At the ωB97M-V//ωB97X-D3(BJ) level, gaseous ScCp⁻ (anion of: (cyclopentadienyl)scandium) shows a ground-state spin multiplicity of 2.
According to ωB97M-V//ωB97X-D3(BJ), gaseous FeI(CO)4⁺ (cation of: tetracarbonyliodoiron) has a ground-state spin multiplicity of 1.
According to ωB97M-V//PBE0-D3(BJ), gaseous [VF4]2 (remark: a ground state's spin is unsure) has a ground-state spin multiplicity of 3.
According to ωB97M-V//ωB97X-D3(BJ), gaseous WHF3 (name: trifluorohydridotungsten) has a ground-state spin multiplicity of 3.